- amorphous Si3N4 with 4.3 NH2 and 4.3 NH per nm², reaction N-H* + HfCp(NMe2)3 → N-Hf(C5H5)(NMe2)2* + HNMe2 (HfCp(NMe2)3 = (cyclopentadienyl)tris(dimethylamido)hafnium) at a full inhibitor layer of benzotriazole (bound by benzotriazole + NH2* → C6H4N3* + NH3; 3.4 per nm²), 1.16 nm² cell: HSE06-D3(BJ)//r2SCAN+rVV10 (remark: not checked against measurements; from a constrained structure, not a true saddle; its edge-sharing tetrahedra may be unusually reactive; one patch of a glass that a learned potential made; the slab has a lower form) E_TS − E(separated reactants) 5.01 eV, activation barrier relative to the adsorbed state 5.82 eV, E_TS(inhibited) − E_TS(uninhibited), each at its best site 5.60 eV
- clean (0001) facet of Ru, reaction Hf(OtBu)4 → Hf(OtBu)3* + OtBu* (Hf(OtBu)4 = tetrakis(tert-butoxo)hafnium) at a full inhibitor layer of acetylacetone (enol) (bound by Hacac → C5H7O2* + ½ H2; 2.5 per nm²), 1.57 nm² periodic slab model: r2SCAN+rVV10 (remark: not checked against measurements; an unconfirmed saddle; the inhibitors move aside, over an unknown barrier) E_TS − E(separated reactants) 1.04 eV, activation barrier relative to the adsorbed state 2.25 eV, E_TS(inhibited) − E_TS(uninhibited), each at its best site 3.48 eV
- amorphous WO3 with 4.1 OH per nm² (a model of tungsten's native oxide), reaction O-H* + Ru(EtCp)2 → O-Ru(EtCp)* + EtCpH (Ru(EtCp)2 = bis(ethylcyclopentadienyl)ruthenium) at a full inhibitor layer of butylphosphonic acid (bound by BuPO3H2 + OH* → PC4H10O3* + H2O; 1.4 per nm²), less one molecule per cell,, 1.46 nm² cell: HSE06-D3(BJ)//r2SCAN+rVV10 (remark: not checked against measurements; from a constrained structure, not a true saddle; one patch of a glass that a learned potential made) E_TS − E(separated reactants) 0.05 eV, activation barrier relative to the adsorbed state 1.54 eV, E_TS(inhibited) − E_TS(uninhibited), each at its best site 0.18 eV
- amorphous HfO2 with 6.7 OH per nm², reaction O-H* + HfCpCl3 → O-HfCl3* + CpH (HfCpCl3 = trichloro(cyclopentadienyl)hafnium) at a full inhibitor layer of (dimethylamino)trimethylsilane (bound by SiMe3(NMe2) + H* → SiC3H9* + C2H7N; 2.5 per nm²), 1.19 nm² cell: r2SCAN+rVV10 (remark: not checked against measurements; one patch of a glass that a learned potential made) E_TS − E(separated reactants) 0.93 eV, activation barrier relative to the adsorbed state 1.69 eV, E_TS(inhibited) − E_TS(uninhibited), each at its best site 2.17 eV, ΔE_rxn (separated reactants → adsorbed products) -0.19 eV, reaction energy from the separated reactants to the separated products -0.22 eV